Compound; Space group; System; Theory; Remark; WF [eV]
Co3Ni2Al5; -; (101) film, about 11 Å thick ({510} on the underlying cubic axes), with In for the outermost Al; DFT (PBEsol); -; 4.30
TiPd4Al3(11-20) surface; #166; 4.3 Å film; HSE06 hybrid DFT; -; 4.66
Hf6AgSb2; -; (10-10) surface slab, about 13 Å thick (on the ordered crystal's own axes), with Sc for the outermost Hf; DFT (PBEsol); -; 3.65
Pt2Pd3Zn2; -; (100) surface slab, about 13 Å thick (on the ordered crystal's own axes); vdW-DF-cx; -; 4.62
WRu5; -; (10-10) surface slab, about 8 Å thick ({11-20} on the underlying hexagonal axes), with Ir for the outermost Ru; r2SCAN meta-GGA; -; 4.84
SrMg5Pd2(010) surface; #71; 12.2 Å film; mBEEF; -; 3.34
Pt4NiCu5; -; (100) surface slab, about 13 Å thick (on the ordered crystal's own axes); BLYP; -; 4.44
CaRh2Ge2(100) surface; #139; 6.2 Å film; r2SCAN+rVV10; -; 4.29
Zr4GaSi; -; (101) surface slab, about 8 Å thick (on the ordered crystal's own axes); rev-vdW-DF2; -; 3.73
Ta2MoN3(11-20) surface; #187; 8.7 Å film; r2SCAN meta-GGA; -; 4.55
TiTa2Ge6(001) surface; #21; 20.2 Å film; r2SCAN meta-GGA; -; 4.33
YScAgCu; -; (110) surface slab, about 10 Å thick, with Lu for the outermost Y; HSE12; -; 3.55
SrPtAgGa2(100) surface; #129; 6.6 Å film; r2SCAN-L; -; 3.59
Sr3RhN3; P63/m; (0001) surface, 5.3 Å film; r2SCAN+SOC; -; 2.67
Sr3MgIn2; -; (110) surface slab, about 9 Å thick; DFT (PBEsol); -; 3.13
CrCuAl(101) surface; #129; 8.3 Å film; HSE12s; -; 3.88
EuHgPb(10-10) surface; #186; 4.3 Å film; PBEsol+SOC; -; 3.79
VNiGe(001) surface; #11; 20.1 Å film; r2SCAN meta-GGA; -; 4.22
TaRuAu(110) surface; #107; 4.7 Å film; N12; -; 4.54
NbPtSi(110) surface; #62; 6.6 Å film; EV93; -; 3.91
SrRhAs(11-20) surface; #194; 8.3 Å film; DFT-LDA; -; 3.72
Sc3RhCo2(110) surface; #123; 8.8 Å film; vdW-DF; doubtful; 3.50
Ag8In(001) surface; #139; 8.3 Å film; r2SCAN+SOC; -; 4.27
Mg6Rh2Pd; P-3m1; (10-10) surface, 7.8 Å film; r2SCAN+rVV10; -; 3.90